DFT results

formula	space group	theory	result
CuC2NH2Br	P-1	r²SCAN+rVV10	avg. on-site spring constant k of Cu 65 N/m; avg. on-site spring constant k of C 811 N/m; avg. on-site spring constant k of N 615 N/m; avg. on-site spring constant k of H 230 N/m; avg. on-site spring constant k of Br 67 N/m
Ga4CO4	Cmc21	DFT (r2SCAN)	avg. on-site spring constant k of Ga 322 N/m; avg. on-site spring constant k of C 347 N/m; avg. on-site spring constant k of O 254 N/m
tetragonal BaNd2PtO5	P4/mbm	DFT (r2SCAN)	avg. on-site spring constant k of Ba 71 N/m; avg. on-site spring constant k of Nd 216 N/m; avg. on-site spring constant k of Pt 431 N/m; avg. on-site spring constant k of O 165 N/m
monoclinic Ca2MgSbO6	P2_1/c	DFT (r2SCAN)	avg. on-site spring constant k of Ca 91 N/m; avg. on-site spring constant k of Mg 132 N/m; avg. on-site spring constant k of Sb 404 N/m; avg. on-site spring constant k of O 168 N/m
wurtz-stannite AgCd2GaSe4	Pmn2_1	r²SCAN+rVV10	avg. on-site spring constant k of Ag 49 N/m; avg. on-site spring constant k of Cd 89 N/m; avg. on-site spring constant k of Ga 156 N/m; avg. on-site spring constant k of Se 127 N/m
cubic Ba2YFeO6	Fm-3m	r²SCAN+U	avg. on-site spring constant k of Ba 106 N/m; avg. on-site spring constant k of Y 237 N/m; avg. on-site spring constant k of Fe 418 N/m; avg. on-site spring constant k of O 152 N/m
hexagonal ScMnGe	P-62m	DFT (r2SCAN)	avg. on-site spring constant k of Sc 109 N/m; avg. on-site spring constant k of Mn 111 N/m; avg. on-site spring constant k of Ge 139 N/m
monoclinic MnIn2Zr2S6	C2/m	DFT (r2SCAN)	avg. on-site spring constant k of Mn 54 N/m; avg. on-site spring constant k of In 19 N/m; avg. on-site spring constant k of Zr 152 N/m; avg. on-site spring constant k of S 100 N/m